Computed values

* BaGe3 (I4/mmm), La substituting for Ba (12-fold site), 1 in 8: HSE06 N(E) within ~0.4 eV of E_F 0.327 states/eV per atom
* Ca2Fe2P2CN (Imma): r2SCAN+rVV10 N(E) within ~0.4 eV of E_F 0.265 states/eV per atom, degree of spin polarisation around E_F -3.28 %, maximum site-projected spin moment 1.853 μB, ΔH_mix relative to CaFePN (P4/nmm) and CaFePC (P4/nmm) -15.94 meV per atom
* Y8CSe3S4 (R-3m), neutral Y vacancy (next to 3 S and 3 Se), 32-atom cell: MS0 N(E) within ~0.4 eV of E_F 0.327 states/eV per atom
* TiMo3S6Te2 (P1): r2SCAN+D3(BJ) N(E) within ~0.4 eV of E_F 0.348 states/eV per atom